Simulation summary

At the DFT-r2SCAN level, orthorhombic LiCaGe2 [No. 62] shows a density of 3.81 g/cm³, an energy above competing phases of -13 meV/atom, a cohesive energy of 3.44 eV/atom and a states at Fermi level of 0.33 per eV per atom.
According to DFT-r2SCAN, Hf2TiN3 [P63/mmc] has a density of 11.24 g/cm³, an energy above competing phases of 86 meV/atom, a cohesive energy of 7.14 eV/atom and a states at Fermi level of 0.40 per eV per atom.
At the DFT-r2SCAN level, Cd3Al2Se6 [R3] shows a density of 4.71 g/cm³, an energy above competing phases of 43 meV/atom and a cohesive energy of 3.18 eV/atom.
At the r2SCAN+rVV10 level, orthorhombic Mg2ZnS3 [No. 36] shows a density of 2.71 g/cm³, an energy above competing phases of 44 meV/atom and a cohesive energy of 3.84 eV/atom.